Calculated properties

Task: estimate the r²SCAN result for a neutral Cr-on-Ir antisite defect (site 2 of 2) in Ir6CrTi [P-6m2] (supercell size: 24 atoms) (remark: doubtful: the cells may be in different spin or electronic states, so their differences needn't come from the stated change).
Answer: density of states within about 0.4 eV of the Fermi level 0.635 states/eV per atom and net spin moment of the cell 4.455 μB

Task: estimate the PBEsol result for a neutral Al-site vacancy (site 1 of 5) in Al5InP4Sb2 [P3m1] (relative to the pure elements, supercell of 48 atoms).
Answer: formation energy 3.15 eV

Q: What does SCAN+rVV10 give for Sb4TeSe3Br4 [P3m1]?
A: The mean electron effective mass is 0.34 electron masses.

Task: estimate the HSE06 result for the (110) facet of ZnZrSc4 [P4/mmm] (film thickness 4.5 Å) (remark: doubtful: it includes the strain energy of another functional's geometry).
Answer: surface energy 1.17 J/m²

Q: What does r²SCAN give for a neutral C interstitial defect in Ir7Ta [Fm-3m] (supercell size: 32 atoms)?
A: The density of states within about 0.4 eV of the Fermi level is 0.668 states/eV per atom.

Task: estimate the PBEsol result for a neutral Au vacancy in Ir2AuZn4 [Cmmm] (28-atom cell, from the pure elements).
Answer: formation energy 0.60 eV

Task: estimate the PBEsol result for a Sb-for-Ge substitution (next to 1 S) in ordered Sn0.25Ge0.75S0.5Te0.5 [Pm] (1-in-12 replacement).
Answer: lattice constant a 6.073 Å, lattice constant b 4.040 Å, lattice constant c 8.207 Å, mean distance from the doped site to its nearest neighbour 2.545 Å and change in volume per atom 0.469 %

Q: What does PBEsol give for MoW2Ta [F-43m]?
A: The density of states within about 0.2 eV of the Fermi level is 0.413 states/eV per atom, the mean Fermi velocity is 7.889 10⁵ m/s, the shear modulus (Hill average) is 127.8 GPa, the Young's modulus (Hill average) is 333.6 GPa, the elastic constant C11 is 489.8 GPa and the elastic constant C12 is 182.6 GPa.